{"formula": "amorphous InGaZnO4 (cooled at 270 K/ps)", "case": "O atom (bonded to 2 In and 1 Zn; 3.99 Å from the defect) at an O vacancy (charge +2; the missing O was bonded to 2 Ga and 1 Zn; nearest metals Ga at 2.1 Å, Ga at 2.7 Å, Zn at 2.7 Å, Ga at 3.4 Å and Zn at 3.9 Å)", "xc": "LAK on r2SCAN geometries", "remark": "such values missed their lab check; a learned potential made the glass; the sign means little, as η is near 1", "quadrupole coupling C_Q of ¹⁷O [MHz]": -4.02}